DFT results

When Mo3SnS7Te (space group P3m1) is calculated with r²SCAN+rVV10, the ΔE_f is -0.69 eV/atom.
We ran SevenNet-l3i5 (machine-learned potential) on ZrIrRhNi (space group Pmmm, No. 47) and found that its lowest zone-center optical phonon frequency (negative if imaginary) is 112.7 cm-1.
When LaNiGa3 (space group I4mm, No. 107) is calculated with mBEEF, the volume is 18.5 Å³/atom.
We ran MS-PBEl on VNi (space group P4/nmm, No. 129) and found that its electronic density of states near the Fermi level (within about 0.4 eV) is 0.883 states/eV per atom.